DFT results

amorphous SiO$_{2}$ with 4.1 OH/nm², reaction O-[C4H12NSi]* + Mo(NtBu)2(NMe2)2 → O-Mo(NtBu)2(NMe2)* + [C4H12NSi]NMe2 (Mo(NtBu)2(NMe2)2 = bis(tert-butylimido)bis(dimethylamido)molybdenum) at a full inhibitor layer of bis(dimethylamino)dimethylsilane (bound by SiMe2(NMe2)2 + H* → SiC4H12N* + C2H7N; 2.1 per nm²), less one molecule per cell,, simulation cell cross-section 1.45 nm²
functional: optB88-vdW//r2SCAN+rVV10
remark: not checked against measurements; one patch of a glass that a learned potential made; the reference layer relaxed to a lower form; the slab has a lower form
ΔE$_{TS}$ (vs. separated reactants): 0.37 eV
activation barrier from the adsorbed state: 1.64 eV
energy change of reaction from isolated reactants to adsorbed products: -0.76 eV
reaction energy including product desorption, relative to the separated reactants: 0.41 eV